Simulation summary

[DFT (PBEsol)] monoclinic SrPbCdO2Cl2 [Cm, no. 8], V_{Cd}×, supercell of 28 atoms: M_tot per cell = 0.000 μB, maximum atom-resolved spin moment = 0.322 μB
[HISS] Mo2SSe3 [Pmc21], sheet, 1 layer: calculated direct band gap = 2.115 eV
[rVV10] monoclinic titanium platinum selenide TiPtSe4 [C2/m, no. 12], 2D sheet, 2L: electron affinity χ = 5.1 eV
[DFT (PBEsol)] rhombohedral zirconium carbide Zr3C [R-3m, no. 166], (11-20) surface plane, film thickness 4.9 Å: surface energy per unit area = 2.2 J m-2
[DFT (PBEsol)] BaSrCo4O6 [C2/m] (remark: doubtful: it relaxed to a cell whose proportions differ from the given one's by over 8%): cell volume per atom = 13 Å³/atom
[HSE06 hybrid DFT] Li2LaBiSe4 [P2/m], neutral La vacancy, 32-atom cell (remark: doubtful: the moment doesn't fit the electron count, so bands are partly filled on this k-mesh): calculated width of the largest electronic gap close to EF = 1.658 eV, calculated E_gap (HOMO-LUMO) = 0.000 eV, M_tot per cell = 2.499 μB, maximum atom-resolved spin moment = 0.227 μB
[BEEF-vdW] cubic NbRuNiAl intermetallic [F-43m, no. 216], Au_{Ru}, 1-in-8 replacement: density of states within about 0.4 eV of the Fermi energy = 0.890 states/eV per atom
[DFT (PBEsol)] orthorhombic K4Ag2SbBi [Amm2, no. 38]: orientationally averaged effective hole mass (harmonic average) = 1.331 mₑ, GH = 9.35 GPa, E_Hill = 23.98 GPa, highest Gamma-point phonon wavenumber of the calculated cell = 186.1 cm⁻¹, polycrystalline Poisson's ratio ν (Hill average) = 0.283, longitudinal acoustic velocity (polycrystalline average) = 2.678 km/s
[HISS] hexagonal K6AsBi [P-6m2, no. 187], (11-20) surface plane, film thickness 11.9 Å: VBM depth below vacuum = 2.7 eV
[rMS-RPBEl] KBiSSe [R3m], (11-20) surface, 6.2 Å film: VBM depth below vacuum = 4.4 eV
[r2SCAN meta-GGA] β-B3Si, vanadium-on-Si substitution (site 1 of 2), 1-in-8 replacement: M_tot per cell = 1 μB, maximum atom-resolved spin moment = 0.790 μB
[HSE06 hybrid DFT] LiAlSe2 [Pna21], (010) surface, 8.3 Å film: average nearest-neighbor distance = 2.367 Å, vertical distance between the film's topmost and bottommost nuclei = 6.880 Å, shortest interatomic distance = 2.241 Å
[r2SCAN meta-GGA] Pt5Pd [P4/mmm], Fe substituting for Pd, 1 in 4: cell length a = 2.774 Å, unit-cell edge length c = 11.81 Å, mean distance between the dopant and its 12 nearest neighbours = 2.745 Å, volume change per atom = -0.508 %
[HSE03] rhombohedral MgSc2Au4Al intermetallic [R-3m, no. 166], V_{Sc}×, supercell of 32 atoms: density of states within about 0.4 eV of the Fermi energy = 0.394 states/eV per atom
[HSE06 hybrid DFT] BaMgO2 [Pnma], (001) surface, 18.0 Å film: VBM depth below vacuum = 5.7 eV
[MACE-MPA-0 (machine-learned potential)] monoclinic hafnium telluride Hf5Te8 [C2/m, no. 12]: GH = 28.29 GPa, E_Hill = 70.93 GPa, polycrystalline Poisson's ratio ν (Hill average) = 0.254, longitudinal acoustic velocity (polycrystalline average) = 3.189 km/s, transverse elastic wave velocity in the polycrystal = 1.833 km/s, Debye temperature ΘD from the average sound velocity = 197.2 K
[PBEsol+U] rhombohedral manganese hafnium fluoride MnHfF6 [R-3, no. 148], (10-10) surface plane, film thickness 8.3 Å: VBM depth below vacuum = 6.6 eV
[r2SCAN+SOC] orthorhombic hafnium titanium silicide HfTiSi [Pnma, no. 62], (010) surface plane, film thickness 3.6 Å (remark: doubtful: it includes the strain energy of another functional's geometry): surface energy per unit area = 2.3 J m-2
[DFT (PBEsol)] IrNi6Cu [Fmmm]: cell volume per atom = 11 Å³/atom
[PET-OMat-S (machine-learned potential)] Rb2CdSbH [P21/m], (010) surface, 9.4 Å film: surface energy per unit area = 0.2 J m-2
[PET-MAD-S 1.6 (machine-learned potential)] monoclinic InAl3B4As8 [Cm, no. 8], Sb_{As} (site 6 of 8), 1-in-24 replacement: substitution energy = 0.2 eV
[r2SCAN+SOC] Mg2LaAg [F-43m], Al substituting for Mg (next to 4 Ag and 4 Mg), 1 in 16 (remark: doubtful: it includes the strain energy of another functional's geometry): substitution energy = -0.2 eV
[DD-r2SCANH] rhombohedral potassium rhodium selenide KRhSe2 [R3m, no. 160], Mn_{Rh}, 14.3% Mn substitution (remark: doubtful: the run may have ended in a false, metastable or unconverged electronic or spin state): calculated width of the largest electronic gap close to EF = 0.984 eV, calculated E_gap (HOMO-LUMO) = 0.000 eV
[r2SCAN meta-GGA] monoclinic Sn2OF5 [C2/m, no. 12], Cl_{O}, 1-in-4 replacement: cell length a = 9.299 Å, lattice parameter b = 6.969 Å, unit-cell edge length c = 8.510 Å, volume change per atom = 7.060 %
[HSEsol] orthorhombic Cd4HgSeTe4 [Imm2, no. 44], (100) surface plane, film thickness 9.1 Å: VBM depth below vacuum = 5.8 eV
[HSE06 hybrid DFT] hexagonal LaGaBi2 intermetallic [P6/mmm, no. 191], Sb_{Bi} (next to 4 Bi and 4 La), 1-in-24 replacement: density of states within about 0.4 eV of the Fermi energy = 0.231 states/eV per atom
[MACE-MPA-0 (machine-learned potential)] tetragonal SrScHfPt2 intermetallic [I-4m2, no. 119]: elastic constant C44 = 31.44 GPa, polycrystalline Poisson's ratio ν (Hill average) = 0.325, longitudinal acoustic velocity (polycrystalline average) = 3.539 km/s, transverse elastic wave velocity in the polycrystal = 1.801 km/s, Debye temperature ΘD from the average sound velocity = 208.2 K
[DFT (PBEsol)] orthorhombic Ti3AuAl2 intermetallic [Cmmm, no. 65], (100) surface plane, film thickness 7.8 Å: density of states within about 0.2 eV of the Fermi energy = 1.113 states/eV per atom
[WC] YGaSe2 [R-3m], (11-20) surface, 8.1 Å film: VBM depth below vacuum = 4.2 eV
[SG4] orthorhombic V2RhPt3 intermetallic [Pmm2, no. 25] (remark: doubtful: it includes the strain energy of another functional's geometry): ΔEf = -0.5 eV/atom
[PBE0] monoclinic magnesium mercury cadmium sulfide MgHgCd2S4 [Cm, no. 8]: calculated E_gap = 2.4 eV
[r2SCAN meta-GGA] orthorhombic Hf2Zn3Ga intermetallic [Pmm2, no. 25], V_{Zn}× (next to 1 Ga and 2 Zn), relative to the pure elements, supercell of 36 atoms: defect formation energy = 1.9 eV